First-principles data

crystal & system & functional & remark & result \\
\hline
fluorinated m-ZrO₂(001), 7.5 F nm⁻² in bridging sites & recoil ejection of ZrF from the surface, collective outward surface-normal recoil of 12.28 eV on ZrF with its co-shared ligands, 4 Zr-O, 1 Zr-F and 1 F-Zr substrate bonds, Zr 1.14 Å below the highest atom, 1.07 nm² cell, 0 K, one trajectory, ejecta = kicked atoms and ligands that came along, less those that separated & r2SCAN molecular dynamics & may be off, as the trajectory didn't conserve energy well & restoring force acting on the outgoing fragment, t = 149.72 fs 1.86 eV/Å; restoring force acting on the outgoing fragment, t = 212.71 fs -0.11 eV/Å \\
reconstructed m-HfO₂(001) (initially bare) with 11.4 per nm² of O→2 F substitutions & recoil ejection of HfF from the surface, collective outward surface-normal recoil of 22.13 eV on HfF with its co-shared ligands, 3 Hf-O, 3 Hf-F and 1 F-Hf substrate bonds, Hf 1.41 Å below the highest atom, 1.06 nm² cell, 0 K, one trajectory, ejecta = kicked atoms and ligands that came along, less those that separated & r2SCAN molecular dynamics & may be off, as the trajectory didn't conserve energy well & restoring force acting on the outgoing fragment, t = 12.87 fs 8.01 eV/Å; restoring force acting on the outgoing fragment, t = 23.47 fs 7.50 eV/Å; restoring force acting on the outgoing fragment, t = 37.64 fs 6.48 eV/Å; restoring force acting on the outgoing fragment, t = 53.61 fs 6.75 eV/Å; restoring force acting on the outgoing fragment, t = 71.78 fs 3.57 eV/Å; restoring force acting on the outgoing fragment, t = 92.08 fs 1.92 eV/Å \\
H-modified W(110) (28.3 H nm⁻² added to the bare surface) & recoil ejection of WH from the surface, kick along the outward normal to the group WH as a whole, which has 10 W-W and 4 W-H bonds to the surface and whose W lies 1.73 Å below the highest atom, 0.85 nm² cell at 0 K, one trajectory after a recoil of 11.28 eV, the departing fragment being the kicked atoms with any ligands that hung on them, less any that have broken away & r2SCAN molecular dynamics & - & restoring force acting on the outgoing fragment, t = 178.2 fs 2.03 eV/Å; restoring force acting on the outgoing fragment, t = 249.14 fs 1.08 eV/Å; restoring force acting on the outgoing fragment, t = 332.56 fs 0.95 eV/Å; restoring force acting on the outgoing fragment, t = 420.19 fs -0.72 eV/Å \\
α-cristobalite SiO₂(101) with 4.9 F per square nanometre, onto which 4.9 HF per square nanometre were added & recoil ejection of H from the surface, kick along the outward normal to the H atom and not to its ligands, which has 1 H-F bond to the surface or its ligands and lies 1.16 Å below the highest atom, 1.63 nm² cell at 0 K, one trajectory after a recoil of 7.445 eV, the departing fragment being the kicked atoms with any ligands that hung on them, less any that have broken away & r2SCAN molecular dynamics & - & restoring force acting on the outgoing fragment, t = 28.71 fs 0.09 eV/Å \\
Br-modified Al(111) (4.8 Br nm⁻² added to the bare surface) & recoil ejection of Br from the surface, kick along the outward normal to the Br atom, which has 1 Br-Al bond to the surface and is outermost, 0.83 nm² cell at 0 K, one trajectory after a recoil of 3.912 eV, the departing fragment being the kicked atoms with any ligands that hung on them, less any that have broken away & r2SCAN molecular dynamics & - & restoring force acting on the outgoing fragment, t = 194 fs 0.69 eV/Å; restoring force acting on the outgoing fragment, t = 271.92 fs 0.39 eV/Å \\